First-principles data

formula; method; remark; result
one Re atom on free-standing graphene with a six-atom hole (one ring); r2SCAN+rVV10; this method missed its lab check; "ΔE at the most stable site vs. bulk Re -0.33 eV; energy of the lowest-energy site referenced to the adatom on the pristine sheet -8.12 eV"
one Re atom on free-standing pristine monolayer 1H-MoS2; r2SCAN+rVV10; "this method missed its lab check; a lower state that displaces an atom of the sheet isn't counted"; ΔE at the most stable site vs. bulk Re 5.27 eV